Al2PAs (Cm), +0.5% [100] uniaxial strain; GGA-PBEsol; maximum distance from Al to its first-shell neighbors: 2.459 Å; average strain perpendicular to the loading direction: -0.113 %
CdHg3Te4 (P-4m2), +3% [100]/[001] shear strain; PET-OMat-S (machine-learned potential) (remark: without LO-TO splitting); ω_max(Γ): 136 cm⁻¹